Simulation summary

| Compound | Space group | Theory | Theoretical minimum direct band gap [eV] |
|---|---|---|---|
| delafossite copper indium oxide | R3̄m | LDA | 0.720 |